PBEsol gives monoclinic ordered In0.4Al0.6As (C2) a conduction-band effective mass of 0.07 m₀.

r²SCAN gives cubic LaAlO3 (Pm-3m) a conduction-band effective mass of 0.54 m₀.

PBE+D3 gives monoclinic Sb3AsO6 (P21) a conduction-band effective mass of 1.07 m₀.

PBE+D3(BJ) gives SnGeSi2O8 (P1) a conduction-band effective mass of 0.60 m₀.

r²SCAN predicts that In4Ga4As3P5 (Amm2) has a conduction-band effective mass of 0.07 m₀.

PBEsol predicts that monoclinic MgGeO3 (C2/m) has a conduction-band effective mass of 0.34 m₀.

revTPSS predicts that tetragonal ordered Sc0.5Al0.5N (P-4m2) has a conduction-band effective mass of 0.58 m₀.

PW91 gives monoclinic In2GaAl3P6 (Cm) (remark: doubtful) a conduction-band effective mass of 0.34 m₀.

PBEsol gives cubic ordered Cs0.25Rb0.75H (Pm-3m) a conduction-band effective mass of 0.47 m₀.

PBE gives trigonal BaSrMnSnO6 (P3m1) (remark: doubtful) a conduction-band effective mass of 1.58 m₀.

rev-vdW-DF2 predicts that tetragonal ordered Mo0.5W0.5S3 (P4cc) has a conduction-band effective mass of 0.38 m₀.

r²SCAN predicts that a two-dimensional crystal of ordered Sn0.75Ge0.25O (remark: doubtful: it relaxed to a cell whose proportions differ from the given one's by over 8%) has a conduction-band effective mass of 0.65 m₀.

PBEsol gives trigonal InGaBP3 (P3m1) (remark: doubtful: the gap is so narrow that the bands may be inverted) a conduction-band effective mass of 0.14 m₀.

PBEsol predicts that orthorhombic SrPbHfTiO6 (Pmmm) has a conduction-band effective mass of 0.70 m₀.

r²SCAN predicts that trigonal In3Al2GaN6 (P31m) has a conduction-band effective mass of 0.15 m₀.

WC predicts that monoclinic ordered In0.2Ga0.4Al0.4As0.4P0.6 (Cm) has a conduction-band effective mass of 0.09 m₀.

PBEsol+U predicts that TlVO3 (R-3) (remark: doubtful) has a conduction-band effective mass of 3.86 m₀.

LDA predicts that orthorhombic ordered Mg0.25Cd0.25Zn0.5O (Amm2) has a conduction-band effective mass of 0.18 m₀.

PBEsol predicts that monoclinic ordered Ga0.25Al0.75Sb0.75As0.25 (Pm) has a conduction-band effective mass of 0.16 m₀.

PBE gives rhombohedral NaBiSeTe (R3m) a conduction-band effective mass of 0.15 m₀.

LDA gives monoclinic ordered AlP0.25Sb0.5As0.25 (Cm) a conduction-band effective mass of 0.36 m₀.

LDA predicts that HfSnSi2O8 (Immm) has a conduction-band effective mass of 0.35 m₀.

PBEsol gives Mg2SiGeO6 (Cm) a conduction-band effective mass of 0.40 m₀.

SCAN predicts that orthorhombic ordered Sc0.5Al0.25In0.25N (Cmmm) (remark: doubtful) has a conduction-band effective mass of 0.34 m₀.